Relaxed structures from a DFT study of Ti substituting for Sc at the coincidence interface of Al3Sc(111) with N-terminated wurtzite AlN(000-1)

They can include metastable forms and reference structures, such as a clean host or a free molecule. Learned potentials proposed many of the starting structures, and made any amorphous part.

A slab (Al133N52Sc26Ti, net moment 6.4 μB), relaxed in r2SCAN with the first 42 atoms held:
212
Lattice="11.5584 0 0 -5.7792 10.0099 0 0 0 37.7" pbc="T T F"
N 8.093 0.797 13.529
N -0.288 1.554 13.53
Al 9.463 2.091 13.466
N 9.018 3.924 13.533
N 5.02 0.044 13.587
N 2.839 2.342 13.647
N 5.932 3.157 13.574
N 0.586 4.606 13.583
N 3.678 5.422 13.57
N 6.767 6.238 13.65
N -1.651 6.96 13.588
N 1.432 7.695 13.643
N 4.521 8.515 13.576
N -3.883 9.276 13.588
Al 3.24 0.523 14.183
Al 6.345 1.363 14.18
Al 1.031 2.829 14.208
Al 4.173 3.673 14.19
Al 7.252 4.425 14.202
Al -1.172 5.153 14.186
Al 1.919 5.875 14.188
Al 4.947 6.727 14.184
Al -3.413 7.491 14.183
Al -0.34 8.261 14.179
Al 2.761 9.023 14.195
Al 5.872 9.765 14.184
Al -2.12 7.066 16.731
Al -3.563 9.593 16.725
Al -0.656 9.577 16.728
Al 6.552 2.018 16.8
Al 0.74 2.106 16.828
Sc 3.612 2.074 16.824
Al 5.075 4.538 16.765
Al 7.989 4.525 16.83
Al -0.712 4.599 16.801
Al 2.209 4.629 16.763
Sc 6.587 7.032 16.822
Sc 0.801 7.121 16.827
Al 3.72 7.064 16.758
Al 2.271 9.589 16.826
Al 5.16 9.605 16.795
Sc 9.444 2.069 16.915
N 3.24 0.551 6.542
N 4.124 3.631 6.534
N 1.892 5.927 6.54
N 5.008 6.716 6.501
N -3.433 7.481 6.542
N -0.328 8.249 6.52
N 6.351 1.312 6.554
N 0.997 2.846 6.592
N 7.237 4.399 6.554
N -1.214 5.17 6.566
N 2.786 9.017 6.56
N 5.895 9.795 6.617
Al 5.069 0.016 6.836
N 9.461 2.09 6.815
Al 0.518 4.604 6.85
Al -1.601 6.952 6.843
Al 4.616 8.488 6.845
Al 8.087 0.833 6.874
Al -0.297 1.562 6.86
Al 2.733 2.363 6.864
Al 5.917 3.053 6.858
Al 9.06 3.909 6.876
Al 3.721 5.473 6.853
Al 6.728 6.217 6.852
Al 1.393 7.744 6.859
Al -3.929 9.295 6.878
N 4.981 0.037 8.81
Al 9.452 2.083 8.834
N 2.843 2.329 8.799
N 5.895 3.166 8.798
N 0.59 4.685 8.816
N 3.656 5.402 8.8
N 6.806 6.215 8.793
N -1.682 6.985 8.814
N 1.465 7.715 8.797
N 4.522 8.494 8.816
N -3.842 9.263 8.815
N 8.103 0.757 8.889
N 8.976 3.917 8.889
N -0.308 1.581 8.968
Al 6.318 1.326 9.183
Al 1.042 2.875 9.184
Al -1.202 5.192 9.196
Al 5 6.709 9.204
Al -0.335 8.254 9.206
Al 5.893 9.766 9.171
Al 3.244 0.541 9.296
Al 4.125 3.63 9.288
Al 7.218 4.434 9.29
Al 1.899 5.936 9.292
Al -3.424 7.479 9.296
Al 2.778 8.988 9.296
N 6.309 1.343 11.149
N 3.226 0.55 11.218
N 1.07 2.87 11.162
N 4.128 3.632 11.204
N 7.208 4.443 11.202
N -1.182 5.19 11.159
N 1.904 5.94 11.21
N 5.007 6.704 11.169
N -3.436 7.475 11.219
N -0.318 8.253 11.18
N 2.762 8.982 11.21
N 5.908 9.738 11.151
Al 8.073 0.78 11.544
Al -0.274 1.557 11.457
N 9.448 2.096 11.456
Al 5.014 0.041 11.64
Al 9.009 3.948 11.552
Al 0.577 4.636 11.643
Al -1.644 6.965 11.643
Al 4.556 8.501 11.639
Al 2.809 2.349 11.678
Al 5.908 3.131 11.657
Al 3.682 5.429 11.652
Al 6.768 6.224 11.681
Al 1.435 7.714 11.679
Al -3.892 9.273 11.657
Al 0.765 5.407 19.15
Al 5.121 7.923 19.149
Sc 0.805 0.429 19.222
Al 3.676 0.389 19.168
Sc 6.567 0.367 19.222
Al 9.47 0.384 19.202
Al -0.662 2.932 19.204
Al 2.207 2.933 19.171
Al 5.12 2.894 19.152
Al 7.974 2.897 19.206
Sc -2.148 5.419 19.223
Sc 3.669 5.409 19.225
Al 6.543 5.38 19.172
Al -3.547 7.925 19.168
Al -0.684 7.911 19.167
Al 2.255 7.91 19.169
Sc 0.781 3.752 21.547
Sc -2.107 8.744 21.542
Sc 3.677 8.738 21.548
Al -0.657 1.24 21.565
Al 2.226 1.241 21.559
Al 5.115 1.23 21.556
Al 8.002 1.232 21.571
Al -2.116 3.747 21.572
Al 3.667 3.742 21.559
Sc 6.548 3.734 21.558
Al -3.56 6.24 21.56
Al -0.673 6.245 21.557
Al 2.23 6.243 21.557
Al 5.115 6.236 21.561
Al -4.993 8.747 21.555
Al 0.782 8.742 21.558
Al 0.78 2.071 23.911
Sc 3.672 2.076 23.924
Al 6.564 2.078 23.941
Sc 9.453 2.069 23.94
Al -0.667 4.572 23.928
Al 2.229 4.577 23.916
Al 5.122 4.566 23.936
Al 8.004 4.569 23.935
Al -2.107 7.069 23.915
Sc 0.789 7.078 23.92
Al 3.674 7.075 23.918
Sc 6.556 7.071 23.929
Al -3.55 9.578 23.906
Al -0.657 9.584 23.913
Al 2.23 9.582 23.928
Al 5.116 9.578 23.911
Sc 0.784 0.396 26.25
Al 3.676 0.413 26.27
Sc 6.554 0.413 26.287
Al 9.449 0.403 26.321
Al -0.691 2.888 26.313
Al 2.216 2.902 26.277
Al 5.114 2.904 26.325
Al 8.001 2.899 26.337
Sc -2.105 5.4 26.297
Al 0.782 5.414 26.275
Sc 3.668 5.408 26.286
Al 6.565 5.393 26.308
Al -3.558 7.896 26.268
Al -0.646 7.917 26.263
Al 2.234 7.927 26.301
Al 5.109 7.914 26.286
Sc -2.109 8.738 28.536
Ti 3.694 8.733 28.501
Sc 0.776 3.748 28.581
Al -0.63 6.278 28.631
Al -5.004 8.74 28.625
Al 2.182 1.217 28.664
Al 10.846 1.194 28.729
Sc 6.536 3.742 28.747
Al 3.659 3.788 28.699
Al -3.504 6.2 28.703
Al 2.261 6.298 28.67
Al 5.104 6.258 28.658
Al 0.839 8.814 28.683
Al 5.168 1.21 28.752
Al 8.067 1.221 28.755
Al -2.106 3.669 28.802
Al 3.736 7.147 30.9
Al 5.188 9.534 30.875
Al 0.745 1.999 30.976
Sc 3.659 2.097 31.01
Al -0.566 4.718 30.958
Sc 6.612 6.999 30.989
Al -2.039 7.084 31.001
Sc 0.805 7.197 31.002
Al 2.171 4.625 31.109
Al 4.875 4.716 31.083
Al -0.843 9.549 31.09
Al -3.613 9.606 31.056

A slab (Al133N52Sc26Ti, net moment 6.4 μB), relaxed in r2SCAN with the first 42 atoms held:
212
Lattice="11.5584 0 0 -5.7792 10.0099 0 0 0 37.7" pbc="T T F"
N 8.093 0.797 13.529
N -0.288 1.554 13.53
Al 9.463 2.091 13.466
N 9.018 3.924 13.533
N 5.02 0.044 13.587
N 2.839 2.342 13.647
N 5.932 3.157 13.574
N 0.586 4.606 13.583
N 3.678 5.422 13.57
N 6.767 6.238 13.65
N -1.651 6.96 13.588
N 1.432 7.695 13.643
N 4.521 8.515 13.576
N -3.883 9.276 13.588
Al 3.24 0.523 14.183
Al 6.345 1.363 14.18
Al 1.031 2.829 14.208
Al 4.173 3.673 14.19
Al 7.252 4.425 14.202
Al -1.172 5.153 14.186
Al 1.919 5.875 14.188
Al 4.947 6.727 14.184
Al -3.413 7.491 14.183
Al -0.34 8.261 14.179
Al 2.761 9.023 14.195
Al 5.872 9.765 14.184
Al -2.12 7.066 16.731
Al -3.563 9.593 16.725
Al -0.656 9.577 16.728
Al 6.552 2.018 16.8
Al 0.74 2.106 16.828
Sc 3.612 2.074 16.824
Al 5.075 4.538 16.765
Al 7.989 4.525 16.83
Al -0.712 4.599 16.801
Al 2.209 4.629 16.763
Sc 6.587 7.032 16.822
Sc 0.801 7.121 16.827
Al 3.72 7.064 16.758
Al 2.271 9.589 16.826
Al 5.16 9.605 16.795
Sc 9.444 2.069 16.915
N 3.24 0.55 6.541
N 4.124 3.631 6.534
N 1.892 5.927 6.54
N 5.008 6.716 6.501
N -3.432 7.481 6.542
N -0.328 8.248 6.52
N 6.351 1.312 6.553
N 0.998 2.846 6.589
N 7.237 4.399 6.553
N -1.213 5.17 6.566
N 2.786 9.017 6.559
N 5.895 9.795 6.614
Al 5.07 0.016 6.835
N 9.461 2.09 6.813
Al 0.519 4.604 6.849
Al -1.601 6.952 6.842
Al 4.616 8.488 6.844
Al 8.087 0.833 6.873
Al -0.296 1.562 6.858
Al 2.733 2.363 6.863
Al 5.918 3.054 6.857
Al 9.06 3.909 6.875
Al 3.721 5.473 6.853
Al 6.728 6.217 6.851
Al 1.393 7.745 6.859
Al -3.929 9.295 6.877
N 4.981 0.037 8.81
Al 9.452 2.083 8.832
N 2.843 2.329 8.798
N 5.895 3.166 8.797
N 0.59 4.684 8.816
N 3.657 5.402 8.799
N 6.806 6.215 8.793
N -1.682 6.985 8.814
N 1.465 7.715 8.797
N 4.523 8.494 8.816
N -3.842 9.263 8.815
N 8.104 0.757 8.888
N 8.976 3.917 8.888
N -0.307 1.581 8.963
Al 6.318 1.326 9.183
Al 1.042 2.874 9.185
Al -1.202 5.192 9.195
Al 5.001 6.709 9.203
Al -0.334 8.254 9.204
Al 5.893 9.767 9.172
Al 3.244 0.541 9.295
Al 4.125 3.629 9.287
Al 7.218 4.434 9.29
Al 1.899 5.936 9.291
Al -3.424 7.479 9.295
Al 2.779 8.988 9.295
N 6.309 1.343 11.149
N 3.226 0.55 11.217
N 1.07 2.87 11.162
N 4.128 3.632 11.203
N 7.208 4.442 11.202
N -1.182 5.19 11.159
N 1.904 5.939 11.21
N 5.007 6.704 11.169
N -3.436 7.475 11.218
N -0.317 8.253 11.179
N 2.762 8.981 11.209
N 5.908 9.739 11.151
Al 8.073 0.78 11.544
Al -0.274 1.557 11.462
N 9.448 2.096 11.456
Al 5.014 0.04 11.64
Al 9.009 3.947 11.551
Al 0.578 4.636 11.643
Al -1.644 6.965 11.643
Al 4.556 8.501 11.638
Al 2.809 2.349 11.678
Al 5.908 3.13 11.656
Al 3.682 5.429 11.652
Al 6.768 6.224 11.681
Al 1.436 7.714 11.678
Al -3.891 9.273 11.657
Sc 0.806 0.429 19.223
Al 3.676 0.389 19.166
Sc 6.567 0.367 19.219
Al 9.471 0.385 19.203
Al -0.662 2.932 19.206
Al 2.207 2.934 19.172
Al 5.119 2.896 19.151
Al 7.977 2.896 19.206
Sc -2.148 5.419 19.225
Al 0.766 5.408 19.151
Sc 3.669 5.409 19.225
Al 6.543 5.381 19.172
Al -3.548 7.926 19.168
Al -0.683 7.911 19.165
Al 2.256 7.909 19.17
Al 5.121 7.923 19.15
Al 5.112 1.234 21.548
Sc -2.108 8.744 21.54
Al -0.654 1.239 21.568
Al 2.225 1.243 21.559
Al 8.005 1.233 21.565
Al -2.115 3.748 21.571
Al 3.666 3.744 21.559
Sc 6.548 3.735 21.558
Sc 0.782 3.752 21.553
Al -3.561 6.24 21.563
Al -0.67 6.244 21.555
Al 2.233 6.242 21.559
Al 5.115 6.238 21.566
Al -4.994 8.748 21.559
Al 0.786 8.739 21.551
Sc 3.678 8.738 21.552
Al 0.78 2.074 23.924
Sc 3.671 2.074 23.923
Al 6.566 2.085 23.927
Sc 9.455 2.075 23.939
Al -0.662 4.57 23.934
Al 2.228 4.577 23.928
Al 5.114 4.575 23.931
Al 8.005 4.571 23.927
Al -2.11 7.07 23.905
Sc 0.784 7.078 23.917
Al 3.677 7.07 23.922
Sc 6.562 7.072 23.946
Al -3.558 9.578 23.901
Al -0.658 9.584 23.895
Al 2.236 9.582 23.919
Al 5.12 9.581 23.917
Al 3.662 0.378 26.244
Sc 6.569 0.421 26.227
Al -0.679 7.923 26.24
Sc 0.781 0.394 26.269
Al 9.465 0.413 26.311
Al -0.682 2.895 26.336
Al 2.228 2.895 26.3
Al 5.117 2.919 26.3
Al 8.001 2.92 26.325
Sc -2.103 5.404 26.282
Al 0.784 5.418 26.29
Sc 3.671 5.411 26.309
Al 6.567 5.381 26.324
Al -3.542 7.904 26.286
Al 2.233 7.917 26.279
Al 5.116 7.911 26.311
Al 5.018 1.231 28.503
Al 0.735 8.718 28.489
Ti -2.076 8.755 28.455
Sc 0.782 3.742 28.634
Al -0.649 6.336 28.61
Al -4.937 8.729 28.646
Al 2.246 1.167 28.666
Al 8.143 1.336 28.663
Al 3.658 3.762 28.709
Al -3.5 6.225 28.671
Al 2.235 6.248 28.691
Al 5.11 6.224 28.693
Sc 3.65 8.75 28.668
Al -0.643 1.217 28.811
Sc 6.534 3.708 28.794
Al -2.083 3.753 28.825
Al 6.459 0.388 30.576
Al -2.094 7.123 30.853
Sc 0.822 7.356 30.95
Al -3.516 9.486 30.937
Al 0.947 1.937 31.046
Sc 3.847 1.988 30.962
Al -0.525 4.857 30.967
Al 3.716 7.028 31.042
Sc 6.602 6.951 30.997
Al 5.336 9.547 30.978
Al 4.895 4.642 31.137
Al 2.194 4.557 31.165

A slab (Al133N52Sc26Ti, net moment 6.4 μB), relaxed in r2SCAN with the first 42 atoms held:
212
Lattice="11.5584 0 0 -5.7792 10.0099 0 0 0 37.7" pbc="T T F"
N 8.093 0.797 13.529
N -0.288 1.554 13.53
Al 9.463 2.091 13.466
N 9.018 3.924 13.533
N 5.02 0.044 13.587
N 2.839 2.342 13.647
N 5.932 3.157 13.574
N 0.586 4.606 13.583
N 3.678 5.422 13.57
N 6.767 6.238 13.65
N -1.651 6.96 13.588
N 1.432 7.695 13.643
N 4.521 8.515 13.576
N -3.883 9.276 13.588
Al 3.24 0.523 14.183
Al 6.345 1.363 14.18
Al 1.031 2.829 14.208
Al 4.173 3.673 14.19
Al 7.252 4.425 14.202
Al -1.172 5.153 14.186
Al 1.919 5.875 14.188
Al 4.947 6.727 14.184
Al -3.413 7.491 14.183
Al -0.34 8.261 14.179
Al 2.761 9.023 14.195
Al 5.872 9.765 14.184
Al -2.12 7.066 16.731
Al -3.563 9.593 16.725
Al -0.656 9.577 16.728
Al 6.552 2.018 16.8
Al 0.74 2.106 16.828
Sc 3.612 2.074 16.824
Al 5.075 4.538 16.765
Al 7.989 4.525 16.83
Al -0.712 4.599 16.801
Al 2.209 4.629 16.763
Sc 6.587 7.032 16.822
Sc 0.801 7.121 16.827
Al 3.72 7.064 16.758
Al 2.271 9.589 16.826
Al 5.16 9.605 16.795
Sc 9.444 2.069 16.915
N 3.24 0.55 6.542
N 4.124 3.631 6.534
N 1.892 5.927 6.54
N 5.008 6.716 6.501
N -3.433 7.481 6.542
N -0.328 8.248 6.52
N 6.351 1.312 6.554
N 0.998 2.846 6.591
N 7.237 4.399 6.554
N -1.214 5.17 6.566
N 2.786 9.017 6.56
N 5.895 9.795 6.616
Al 5.07 0.015 6.836
N 9.461 2.089 6.815
Al 0.518 4.604 6.85
Al -1.601 6.952 6.843
Al 4.616 8.488 6.845
Al 8.088 0.833 6.874
Al -0.296 1.562 6.86
Al 2.733 2.362 6.864
Al 5.918 3.053 6.857
Al 9.06 3.909 6.876
Al 3.72 5.473 6.853
Al 6.728 6.217 6.851
Al 1.393 7.744 6.859
Al -3.929 9.295 6.878
N 4.981 0.037 8.81
Al 9.452 2.083 8.833
N 2.843 2.329 8.799
N 5.895 3.166 8.798
N 0.59 4.684 8.816
N 3.657 5.402 8.8
N 6.806 6.215 8.793
N -1.682 6.985 8.815
N 1.465 7.715 8.797
N 4.523 8.494 8.816
N -3.842 9.263 8.815
N 8.104 0.757 8.889
N 8.976 3.917 8.889
N -0.308 1.581 8.967
Al 6.318 1.326 9.182
Al 1.042 2.874 9.186
Al -1.202 5.192 9.195
Al 5 6.709 9.203
Al -0.334 8.254 9.206
Al 5.893 9.766 9.172
Al 3.244 0.541 9.296
Al 4.125 3.63 9.287
Al 7.218 4.434 9.29
Al 1.899 5.936 9.291
Al -3.424 7.479 9.295
Al 2.779 8.988 9.296
N 6.309 1.343 11.149
N 3.227 0.55 11.218
N 1.07 2.87 11.162
N 4.128 3.632 11.204
N 7.208 4.443 11.203
N -1.181 5.19 11.159
N 1.904 5.939 11.21
N 5.007 6.704 11.169
N -3.436 7.474 11.219
N -0.317 8.253 11.18
N 2.762 8.981 11.21
N 5.908 9.738 11.151
Al 8.073 0.78 11.544
Al -0.273 1.557 11.459
N 9.448 2.096 11.456
Al 5.015 0.041 11.64
Al 9.009 3.948 11.551
Al 0.578 4.636 11.643
Al -1.644 6.965 11.643
Al 4.556 8.501 11.639
Al 2.809 2.349 11.679
Al 5.908 3.13 11.656
Al 3.682 5.429 11.652
Al 6.768 6.224 11.681
Al 1.436 7.714 11.679
Al -3.891 9.273 11.657
Al 0.766 5.407 19.149
Al 5.121 7.924 19.149
Sc 0.805 0.429 19.223
Al 3.676 0.388 19.167
Sc 6.567 0.367 19.222
Al 9.47 0.384 19.203
Al -0.662 2.931 19.204
Al 2.207 2.933 19.17
Al 5.12 2.894 19.151
Al 7.975 2.896 19.206
Sc -2.148 5.419 19.224
Sc 3.669 5.409 19.225
Al 6.543 5.381 19.172
Al -3.548 7.925 19.168
Al -0.684 7.912 19.166
Al 2.256 7.91 19.169
Sc 0.781 3.751 21.548
Sc -2.107 8.744 21.541
Al -0.655 1.239 21.567
Al 2.226 1.241 21.561
Al 5.115 1.23 21.555
Al 8.002 1.231 21.57
Al -2.116 3.747 21.57
Al 3.667 3.742 21.559
Sc 6.548 3.735 21.558
Al -3.56 6.241 21.559
Al -0.673 6.244 21.554
Al 2.232 6.242 21.556
Al 5.114 6.237 21.562
Al -4.993 8.749 21.557
Al 0.783 8.743 21.557
Sc 3.677 8.739 21.552
Al 0.78 2.069 23.918
Sc 3.672 2.075 23.923
Al 6.564 2.076 23.943
Sc 9.453 2.073 23.932
Al -0.666 4.571 23.927
Al 2.231 4.575 23.919
Al 5.119 4.569 23.939
Al 8.003 4.571 23.933
Al -2.108 7.071 23.912
Sc 0.787 7.076 23.906
Al 3.675 7.075 23.926
Sc 6.558 7.07 23.925
Al -3.553 9.579 23.91
Al -0.657 9.585 23.912
Al 2.23 9.584 23.933
Al 5.118 9.581 23.921
Al -0.653 7.915 26.245
Sc 0.783 0.396 26.276
Al 3.677 0.413 26.267
Sc 6.561 0.405 26.296
Al 9.452 0.42 26.314
Al -0.691 2.889 26.313
Al 2.22 2.899 26.282
Al 5.114 2.903 26.323
Al 7.996 2.907 26.335
Sc -2.109 5.404 26.293
Al 0.781 5.403 26.258
Sc 3.67 5.408 26.299
Al 6.563 5.395 26.315
Al -3.558 7.9 26.265
Al 2.225 7.917 26.285
Al 5.119 7.909 26.29
Sc -2.101 8.735 28.53
Sc 0.775 3.75 28.587
Al -0.649 6.262 28.594
Sc 3.674 8.746 28.637
Al 2.215 1.22 28.684
Al 5.165 1.212 28.728
Al 8.044 1.29 28.743
Al 3.66 3.769 28.707
Al -3.506 6.205 28.714
Al 5.098 6.238 28.698
Al 2.242 6.252 28.654
Al -4.97 8.746 28.659
Al 0.797 8.796 28.692
Al -0.687 1.24 28.788
Al -2.112 3.699 28.809
Sc 6.527 3.753 28.753
Ti 0.761 7.082 30.743
Al -0.557 4.744 30.936
Al 0.838 2.026 31.009
Sc 3.747 2.078 31.021
Sc 6.586 7.018 31.003
Al -1.994 7.089 31.008
Al 3.606 7.078 31.035
Al 5.309 9.579 30.975
Al 2.175 4.636 31.113
Al 4.885 4.708 31.104
Al -0.681 9.482 31.052
Al -3.514 9.578 31.076

A slab (Al133N52Sc26Ti, net moment 6.4 μB), relaxed in r2SCAN with the first 42 atoms held:
212
Lattice="11.5584 0 0 -5.7792 10.0099 0 0 0 37.7" pbc="T T F"
N 8.093 0.797 13.529
N -0.288 1.554 13.53
Al 9.463 2.091 13.466
N 9.018 3.924 13.533
N 5.02 0.044 13.587
N 2.839 2.342 13.647
N 5.932 3.157 13.574
N 0.586 4.606 13.583
N 3.678 5.422 13.57
N 6.767 6.238 13.65
N -1.651 6.96 13.588
N 1.432 7.695 13.643
N 4.521 8.515 13.576
N -3.883 9.276 13.588
Al 3.24 0.523 14.183
Al 6.345 1.363 14.18
Al 1.031 2.829 14.208
Al 4.173 3.673 14.19
Al 7.252 4.425 14.202
Al -1.172 5.153 14.186
Al 1.919 5.875 14.188
Al 4.947 6.727 14.184
Al -3.413 7.491 14.183
Al -0.34 8.261 14.179
Al 2.761 9.023 14.195
Al 5.872 9.765 14.184
Al -2.12 7.066 16.731
Al -3.563 9.593 16.725
Al -0.656 9.577 16.728
Al 6.552 2.018 16.8
Al 0.74 2.106 16.828
Sc 3.612 2.074 16.824
Al 5.075 4.538 16.765
Al 7.989 4.525 16.83
Al -0.712 4.599 16.801
Al 2.209 4.629 16.763
Sc 6.587 7.032 16.822
Sc 0.801 7.121 16.827
Al 3.72 7.064 16.758
Al 2.271 9.589 16.826
Al 5.16 9.605 16.795
Sc 9.444 2.069 16.915
N 3.24 0.551 6.542
N 4.124 3.631 6.534
N 1.892 5.927 6.54
N 5.008 6.716 6.501
N -3.433 7.481 6.542
N -0.328 8.249 6.52
N 6.351 1.312 6.553
N 0.997 2.846 6.59
N 7.237 4.399 6.554
N -1.214 5.17 6.566
N 2.786 9.017 6.56
N 5.894 9.795 6.614
Al 5.069 0.015 6.836
N 9.461 2.089 6.814
Al 0.519 4.604 6.849
Al -1.601 6.953 6.843
Al 4.616 8.488 6.844
Al 8.087 0.833 6.873
Al -0.297 1.562 6.859
Al 2.733 2.362 6.863
Al 5.917 3.053 6.857
Al 9.059 3.909 6.875
Al 3.72 5.473 6.853
Al 6.728 6.217 6.851
Al 1.393 7.744 6.859
Al -3.929 9.295 6.878
N 4.981 0.037 8.81
Al 9.452 2.083 8.832
N 2.842 2.329 8.798
N 5.895 3.166 8.797
N 0.59 4.684 8.816
N 3.656 5.402 8.8
N 6.806 6.215 8.793
N -1.682 6.985 8.814
N 1.465 7.715 8.797
N 4.523 8.494 8.816
N -3.842 9.263 8.815
N 8.103 0.757 8.889
N 8.976 3.917 8.889
N -0.308 1.581 8.965
Al 6.318 1.326 9.183
Al 1.042 2.874 9.185
Al -1.202 5.192 9.195
Al 5 6.709 9.203
Al -0.335 8.254 9.205
Al 5.893 9.766 9.172
Al 3.244 0.541 9.295
Al 4.125 3.63 9.287
Al 7.218 4.434 9.29
Al 1.899 5.936 9.291
Al -3.425 7.479 9.295
Al 2.779 8.988 9.296
N 6.309 1.343 11.149
N 3.227 0.55 11.217
N 1.07 2.87 11.162
N 4.128 3.632 11.203
N 7.208 4.443 11.202
N -1.182 5.19 11.159
N 1.904 5.939 11.21
N 5.007 6.704 11.169
N -3.436 7.475 11.218
N -0.318 8.253 11.18
N 2.762 8.981 11.209
N 5.908 9.738 11.151
Al 8.073 0.78 11.544
Al -0.274 1.557 11.461
N 9.448 2.096 11.456
Al 5.014 0.04 11.64
Al 9.009 3.947 11.551
Al 0.578 4.636 11.643
Al -1.644 6.965 11.643
Al 4.556 8.501 11.639
Al 2.809 2.349 11.678
Al 5.908 3.131 11.656
Al 3.682 5.429 11.652
Al 6.768 6.224 11.681
Al 1.435 7.714 11.678
Al -3.891 9.273 11.657
Al 5.12 7.925 19.149
Sc 0.804 0.431 19.222
Al 3.675 0.389 19.167
Sc 6.566 0.369 19.222
Al 9.469 0.385 19.203
Al -0.663 2.933 19.204
Al 2.206 2.935 19.17
Al 5.119 2.895 19.15
Al 7.975 2.897 19.205
Sc -2.149 5.42 19.225
Al 0.765 5.409 19.15
Sc 3.668 5.41 19.225
Al 6.543 5.383 19.17
Al -3.549 7.926 19.169
Al -0.684 7.913 19.167
Al 2.254 7.911 19.17
Sc 0.779 3.754 21.547
Sc -2.11 8.746 21.542
Al -0.658 1.241 21.568
Al 2.223 1.244 21.561
Al 5.112 1.232 21.555
Al 8.001 1.233 21.57
Al -2.116 3.749 21.57
Al 3.664 3.744 21.559
Sc 6.546 3.737 21.551
Al -3.561 6.244 21.56
Al -0.674 6.247 21.556
Al 2.229 6.246 21.557
Al 5.112 6.241 21.561
Al 0.781 8.746 21.558
Sc 3.676 8.742 21.552
Al -4.995 8.752 21.558
Al 0.775 2.073 23.919
Sc 3.672 2.081 23.927
Al 6.56 2.08 23.931
Sc 9.446 2.079 23.94
Al -0.666 4.574 23.926
Al 2.225 4.58 23.916
Al 5.115 4.573 23.924
Al 8.003 4.575 23.923
Al -2.109 7.076 23.913
Sc 0.785 7.08 23.916
Al 3.671 7.082 23.924
Sc 6.556 7.071 23.93
Al -3.557 9.584 23.914
Al -0.662 9.586 23.912
Al 2.228 9.586 23.931
Al 5.114 9.585 23.923
Sc 0.774 0.402 26.281
Al 3.671 0.419 26.273
Sc 6.553 0.415 26.282
Al 9.445 0.427 26.322
Al -0.699 2.894 26.318
Al 2.213 2.904 26.281
Al 5.116 2.912 26.31
Al 7.988 2.917 26.329
Sc -2.104 5.408 26.283
Al 0.779 5.412 26.272
Sc 3.669 5.412 26.282
Al 6.566 5.392 26.299
Al -3.558 7.903 26.269
Al -0.649 7.92 26.263
Al 2.22 7.925 26.295
Al 5.115 7.914 26.29
Ti 6.521 3.761 28.54
Sc -2.111 8.74 28.538
Sc 0.769 3.749 28.587
Al -0.644 6.269 28.637
Al -4.97 8.734 28.647
Sc 3.67 8.744 28.643
Al 2.203 1.228 28.681
Al 5.18 1.267 28.723
Al 7.996 1.339 28.748
Al 3.7 3.763 28.68
Al -3.514 6.155 28.7
Al 2.267 6.239 28.676
Al 5.153 6.204 28.659
Al 0.788 8.836 28.697
Al -0.718 1.256 28.788
Al 9.384 3.712 28.811
Al 0.836 2.036 31.011
Sc 3.729 2.071 31.019
Al 5.058 4.607 30.955
Al -0.527 4.71 30.962
Al 3.788 6.98 30.997
Sc 6.653 7 30.994
Al -1.995 7.069 31.002
Sc 0.865 7.173 30.992
Al 5.316 9.562 30.962
Al 2.253 4.575 31.124
Al -0.78 9.526 31.084
Al -3.538 9.594 31.072
